Calculated properties

Within rev-vdW-DF2//r2SCAN+rVV10, the reaction SiMe2(nOct)(NMe2) → C12H28NSi* + H* (by C-H scission, with the H going to the surface's N; SiMe2(nOct)(NMe2) = (dimethylamino)dimethyl(octyl)silane) on pristine TiN(100) (in-plane cell area 1.78 nm²) (remark: r2SCAN+rVV10 missed its lab check on barriers; crowded by its periodic images) is found to have an activation barrier from the adsorbed state of 1.20 eV and a saddle-point energy relative to the isolated reactants of -0.36 eV.
The reaction [C6H6N]* + HfCpCl3 → Cl* + [C6H6N]Hf(C5H5)Cl2 (HfCpCl3 = trichloro(cyclopentadienyl)hafnium) at a full inhibitor layer of aniline (bound by aniline + OH* → C6H6N* + H2O; 4.2 per nm²) on a-HfO2 (6.7 OH/nm²) (in-plane cell area 1.19 nm²) was studied in r2SCAN+rVV10 (remark: one patch of a glass that a learned potential made), where its Bader charge on the reacting N atom in the transition state equals -1.31 e and its Bader charge on the reacting Cl atom in the transition state equals -0.72 e.
The reaction O-[C3H9Si]* + GaMe3 → O-GaMe2* + [C3H9Si]Me (GaMe3 = trimethylgallium) at a full inhibitor layer of (dimethylamino)trimethylsilane (bound by SiMe3(NMe2) + H* → SiC3H9* + C2H7N; 2.8 per nm²), less one molecule per cell, on a-SiO2 (4.1 OH/nm²) (in-plane cell area 1.45 nm²) was studied in r2SCAN+rVV10 (remark: not checked against measurements; one patch of a glass that a learned potential made; the slab has a lower form), where its saddle-point energy relative to the isolated reactants equals 1.53 eV and its activation barrier from the adsorbed state equals 2.18 eV.
Within transition-state theory on rev-vdW-DF2//r2SCAN+rVV10, the reaction AlMe3 → AlMe2* + Me* (AlMe3 = trimethylaluminium) at a full inhibitor layer of aniline (bound by aniline → C6H6N* + ½ H2; 2.7 per nm²), less one molecule per cell, on bare W(110) slab (1.48 nm² supercell, gas pressure 10 Pa) (remark: not checked against measurements; the product can fall back, so it assumes a further step that takes 1 s; with estimated vibrations) is found to have a log10 of the net turnover frequency in s⁻¹ at 150 °C, neglecting competing reactions of 2.7, a log10 of the net turnover frequency in s⁻¹ at 250 °C, neglecting competing reactions of 2.2 and a log10 of the net turnover frequency in s⁻¹ at 350 °C, neglecting competing reactions of 1.0.